When Zn on Hf's site near the interface of amorphous HfO2 on amorphous InGaZn4O7 (1.0 Å into the amorphous HfO2 from interface 1, at a site bonded to 5 O) is calculated with hybrid DFT (HSE06) (remark: one site in one model; this method missed its lab check), the E(+2/0) − EV, with EV of amorphous InGaZn₄O₇ is 1.33 eV, the EC − Et (+2/0, a-InGaZn₄O₇) is 1.14 eV, the E(+2/0) − EV, with EV of amorphous HfO₂ is 1.07 eV and the EC − Et (+2/0, a-HfO₂) is 4.49 eV.

When interstitial oxygen near the interface between amorphous Al₂O₃ and the underlying amorphous InGaZn₄O₇ (2.5 Å deep in the amorphous InGaZn₄O₇ measured from interface #2, number of In bonds 3 for charge 0 e and 3 for charge -2 e) is calculated with hybrid DFT (HSE06) (remark: one site in one model; the glass itself may hold the carrier; includes a wider rearrangement of the stack; the defect moves or rebonds away from this site; not converged with the cell's size; this method missed its lab check), the E(0/-2) − EV, with EV of amorphous InGaZn₄O₇ is 1.89 eV, the EC − Et (0/-2, a-InGaZn₄O₇) is 0.58 eV, the E(0/-2) − EV, with EV of amorphous Al₂O₃ is 2.06 eV and the EC − Et (0/-2, a-Al₂O₃) is 3.38 eV.